Computed values

PdAuSn₆ (C2/m, monoclinic) by r2SCAN → Fermi-level density of states g(EF) in the presence of SOC 0.51 per eV per atom
CaAgAu2Zn4 (R-3m) by r2SCAN → occupation n_4d per Ag atom 9.9, band center ε_4d − EF of occupied Ag states -5.34 eV, occupation n_5d per Au atom 9.8, band center ε_5d − EF of occupied Au states -4.91 eV, occupation n_3d per Zn atom 10, band center ε_3d − EF of occupied Zn states -7.63 eV
V₂Ni₈As (C2/m, monoclinic) by r2SCAN → V/N 11 Å³/atom
V₂CuGa (Pmmm, orthorhombic) by r2SCAN → absorption cross section per unit volume of a small sphere in water from 400 to 700 nm 10 μm²/μm³, absorption cross section per unit volume of a small sphere in water from 700 to 1350 nm 4.6 μm²/μm³
Hf₂TiSi₂ (P4/mbm, tetragonal) by r2SCAN → C11 286 GPa, C12 80.4 GPa, C13 96.8 GPa, C33 242 GPa, C44 137 GPa, C66 96.9 GPa
NbFe5 (F-43m) by r2SCAN → real relative permittivity (n² − k²) at 633 nm -2.0, dielectric loss factor ε″ at 633 nm wavelength 33
Rb2PaUTe4 (P2/m) by r2SCAN+rVV10 → absolute local spin moment on Pa including SOC 1.35 μB, absolute local spin moment on U including SOC 2.65 μB
Rh₅Al₂As (Pbam, orthorhombic) by r2SCAN → As quadrupolar coupling magnitude 70.0 MHz, As NQR frequency ν_NQR (highest line) 35.1 MHz